A Co atom occupying a B lattice site (Co_B) in BN (boron nitride) (F-43m) (charge 0, spin 1, about Cs symmetry, nucleus: N with 3 B at 1.51 to 1.55 Å and 1 Co at 1.78 Å, 1.78 Å from the atom with the most spin, mean of 2 alike) was studied in PBEsol on HSE06 geometries, where its isotropic ¹⁴N hfcc equals 1.97 MHz, its dipolar hyperfine coupling T of ¹⁴N (A∥ = A_iso + 2T) equals 2.72 MHz, its ¹⁴N quadrupole coupling constant e²qQ/h equals -0.67 MHz and its N↑ − N↓ in the atom's Voronoi cell equals 0.098 electrons.
Within r2SCAN on HSE06 geometries, a Ga–vacancy defect pair (Ga_Al–V_Al) in wurtzite aluminium nitride (charge -2, spin 1/2, about Cs symmetry, nucleus: N with 3 Al at 1.79 to 1.80 Å, 3.48 Å from the atom with the most spin, mean of 2 alike) (remark: in a test radical the isotropic part was over 25% off the all-electron value) is found to have an isotropic ¹⁴N hfcc of 3.46 MHz and a dipolar hyperfine coupling T of ¹⁴N (A∥ = A_iso + 2T) of 2.28 MHz.
An In–Li defect pair (In_Ga–Li_Ga) in wurtzite gallium mononitride (P63mc) (charge 0, spin 1, about C1 symmetry, nucleus: N with 3 Ga at 1.94 to 1.96 Å and 1 Li at 2.26 Å, with the most spin) was studied in DFT-HSE06, where its isotropic ¹⁴N hfcc equals 12.9 MHz, its dipolar hyperfine coupling T of ¹⁴N (A∥ = A_iso + 2T) equals 17.5 MHz, its ¹⁴N quadrupole coupling constant e²qQ/h equals 4.28 MHz, its EFG asymmetry parameter η equals 0.03, its N↑ − N↓ in the atom's Voronoi cell equals 0.754 electrons and its local s-channel spin population (PAW-sphere projection) equals 0.019 electrons.